First-principles data

Task: estimate the PBEsol on HSE06 geometries result for the In_{Si}-Sn_{Si} complex in diamond cubic silicon (Fd-3m, #227) (charge 0, spin 1/2, about C3v symmetry, nucleus: Si with 4 Si at 2.34 to 2.36 Å, 6.14 Å from the atom with the most spin, mean of 3 alike) (remark: the isotropic part lacks core polarization).
Answer: isotropic HFCC of ²⁹Si -6.32 MHz and A_dip(²⁹Si) (A∥ = A_iso + 2A_dip) -3.42 MHz